compound  system  functional  result
second intermediate in the aqueous cleavage of the Si-O bond of Si(OH)2-O in the ring Si(OH)2O(SiH2O)4 (a cluster model of SiO2) by HF with H3O⁺  3 further explicit waters, etchant at 1 mol/L, its parts already together, associative path; at this point: adduct  ωB97M-V/SMD//B3LYP-D4  Wiberg bond index of the Si–O bond to the leaving group 0.68; charge of the central Si in Knizia's intrinsic atomic orbital scheme 1.93 e; IAO charge on the leaving O -1.02 e; Wiberg bond index (WBI) for the new Si-F bond 0.52
the third transition state in the aqueous cleavage of the Si-O bond of Si(OH)3-OAl(OH)3⁻ (a cluster model of a silicate of Al) by H3PO4  3 further explicit waters, etchant at 1 mol/L, associative path; at this point: Si-O breaks  ωB97M-V/SMD//B3LYP-D4  Wiberg bond index of the Si–O bond to the leaving group 0.28; charge of the central Si in Knizia's intrinsic atomic orbital scheme 1.89 e; IAO charge on the leaving O -0.91 e